First-principles data

Task: estimate the PBEsol result for a neutral O monovacancy (VO) (next to 1 Hf and 2 Mn) in MnHfO4 [P2/c, No. 13] (24-atom supercell, elemental reference states) (remark: not the ground state).
Answer: defect formation energy 3.8 eV

Task: estimate the r2SCAN result for a neutral Sr monovacancy (VSr) in CuCoSr2P2 [P-6m2, No. 187] (24 atoms per supercell) (remark: doubtful).
Answer: net spin moment of the cell 7 μB

Q: What does HSE06 give for ordered Zr2.5Ti0.5Ir [P-4m2, No. 115] (remark: doubtful: it includes the strain energy of another functional's geometry)?
A: The energy of mixing from Ti3Ir and Zr3Ir in the Pm-3n structure is 25.81 meV/atom.

Task: estimate the LDA result for Rh4TiMg3 [P4/mmm, No. 123].
Answer: density of states within about 0.4 eV of the Fermi level 0.424 states/eV per atom

Task: estimate the HSE06+D3(BJ) result for a neutral S monovacancy (VS) (site 6 of 10) in W4NbS10 [Cm, No. 8] (30 atoms per supercell).
Answer: density of states within about 0.4 eV of the Fermi level 0.170 states/eV per atom

Task: estimate the r2SCAN result for a neutral Mg monovacancy (VMg) (15-fold site) in Cu6Mg6Ca [P6/mmm, No. 191] (39-atom supercell, elemental reference states) (remark: doubtful).
Answer: defect formation energy 1.7 eV

Q: What does PBEsol give for the (010) surface of Ba2ThAg2Se5 [C2/m] (4.3 Å film)?
A: The ionization potential is 4.8 eV.

Q: What does r2SCAN give for Ir2Y5 [C2/c, No. 15]?
A: The lattice constant a is 15.77 Å, the lattice constant b is 6.544 Å, the lattice constant c is 7.211 Å, the density is 7.450 g/cm³, the mean distance to the nearest neighbour is 2.791 Å and the β of the conventional cell is 96.75 °.

Q: What does r2SCAN+rVV10 give for In2SnTe4 [C2/m, No. 12]?
A: The lattice constant a is 7.443 Å, the lattice constant b is 4.321 Å, the lattice constant c is 14.01 Å, the density is 6.431 g/cm³, the mean distance to the nearest neighbour is 2.976 Å and the mean distance from Sn to its 6 nearest neighbours is 3.106 Å.

Task: estimate the r2SCAN result for neutral antisite Al on the Ti sublattice (AlTi) in Al5Ti2Zr [C2/m, No. 12] (32 atoms per supercell).
Answer: mean outward shift of the defect site's first shell of neighbours -0.016 Å and largest shift of a host atom 0.090 Å

Q: What does PBEsol give for GaAu5CaGe [Imm2, No. 44]?
A: The volume is 19 Å³ per atom.

Task: estimate the HSE06 result for the (010) surface of MgY3Ir2RhZn2 [Amm2] (6.2 Å film).
Answer: calculated band gap 0.0 eV